Calculations on Nb3Rh7 [C2/m] with DFT (r2SCAN) yield a phonon-limited resistivity at 300 K along the best direction of 23.03 μΩ cm.
Calculations on Ti3SnN [Cmcm] with DFT (r2SCAN) yield a phonon-limited resistivity at 300 K along the best direction of 25.90 μΩ cm.
With DFT (r2SCAN), we obtain for Sr2Pd2Ag15 [R-3m] a phonon-limited resistivity at 300 K along the best direction of 6.86 μΩ cm, a ratio of the highest to the lowest resistivity by direction of 1.39, a phonon-limited resistivity at 77 K by Ziman's formula in r2SCAN of 1.80 μΩ cm, a rise of the phonon-limited resistivity with temperature at 300 K in r2SCAN of 0.343 % per K, a Drude lifetime of the electrons at 300 K in r2SCAN of 20.4 fs and a plasma energy in r2SCAN of 5.33 eV.
With DFT (PBEsol), we obtain for MgZr4N5 [I4/m] a phonon-limited resistivity at 300 K along the best direction of 10.37 μΩ cm, a ratio of the highest to the lowest resistivity by direction of 2.01, a phonon-limited resistivity at 77 K by Ziman's formula of 1.09 μΩ cm, a rise of the phonon-limited resistivity with temperature at 300 K of 0.457 % per K, a Drude lifetime of the electrons at 300 K of 9.1 fs and a plasma energy in PBEsol of 5.87 eV.